H interface diffusion at the Rh(111) ∥ TaN(0001) CSL interface (WC-type TaN, N termination), surface cell ratio 16:13, misorientation 13.9°, ε1 = 1.5% and ε2 = 1.5% in TaN by RPBE (remark: the same calculation in r2SCAN missed its lab check; an idealized interface) → substitutional H energy relative to the most stable H site there 0.00 eV, energy difference between interstitial H and the most stable state of H there 0.20 eV
H diffusion along the Σ13 (31-40)[0001] symmetric tilt grain boundary in hcp Ru by GGA-PBEsol (remark: the same calculation in r2SCAN missed its lab check) → substitutional H energy relative to the most stable H site there 1.16 eV, energy difference between interstitial H and the most stable state of H there 0.00 eV